Q: What does DFT (PBE) give for a free-standing 2D crystal of PtSnS₄?
A: The ionisation energy is 6.11 eV.

Q: What does DFT (PBE) give for AlLiPF (P6₃mc)?
A: The calculated electronic band gap is 1.70 eV.

Q: What does r2SCAN meta-GGA give for Al₂AsN (P4̄m2)?
A: The V/N is 15.6 Å3/atom.

Task: estimate the PET-OMat-S (machine-learned potential) result for YInGaSb3 (C2/m).
Answer: V/N 27.4 Å3/atom